DFT results

Mg4IrPtAl2 (11-20) surface (P-6m2, no. 187), t_film = 10.8 Å; hybrid DFT (HSE06); work function: 4.16 eV
ZrTiCu (I4mm), (100) surface, 9.2 Å film; hybrid DFT (HSE06); work function: 3.52 eV
IrB2 (100) surface (Pmmn, no. 59), t_film = 7.8 Å; TM; work function: 5.18 eV
Tc2P3 (C2/m), (100) surface, 10.2 Å film; DFT-PBEsol; work function: 5.11 eV
IrRhZnSn (F-43m), (110) surface, 11.0 Å film; DFT (LDA); work function: 5.17 eV
Y3Co2Zn (P4/mmm), (110) surface, 7.1 Å film; DFT (r2SCAN) (remark: doubtful); work function: 3.48 eV
TaGa2Al (100) surface (I4/mmm, no. 139), t_film = 11.4 Å; optB88-vdW; work function: 4.52 eV
Sr2MgZn (110) surface (P4/mmm, no. 123), t_film = 13.7 Å; DFT (LDA); work function: 2.90 eV